{"compound": "amorphous Si2N2O with 1.7 NH2, 3.4 OH and 3.4 NH per nm²", "system": "etch step (*O)SiF3 + H2O(g) → *OH + SiF3(OH)(g) (H2O breaking the last Si-O back bond; once the site has reacted with 2 HF; the site also has a dative bond to *NH2), at the Si that starts bonded to F at 1.64, F at 1.64, F at 1.67, N at 1.74 and O at 1.77 Å, whose 1.77 Å bond breaks, 1.18 nm² cell", "method": "r2SCAN+rVV10", "remark": "its edge-sharing tetrahedra may be unusually reactive; one patch of a glass that a learned potential made; one site of one small amorphous model; other bonds change too; the reference surface relaxed to a lower form; the surface is metastable, as it has a lower form", "length of the new O-H bond in the product [Å]": 1.00}
{"compound": "α-cristobalite SiO₂(101) surface with 4.9 single silanols/nm²", "system": "etch step (*O)SiF(CH3)2 + HF(g) + NH3(g) → *OH + NH3(g) + SiF2(CH3)2(g) (HF breaking the last Si-O back bond, with NH3 as the proton's relay), lateral cell size: 1.63 nm²", "method": "r2SCAN+rVV10", "length of the new O-H bond in the product [Å]": 0.96}